First-principles data

dissociative electron attachment to gas-phase Pt(OAc) giving OAc⁻ and Pt
functional: CCSD(T)//ωB97X-D3(BJ)
remark: not checked against measurements; a ground state's spin is unsure
thermochemical threshold Eth(0 K): -0.19 eV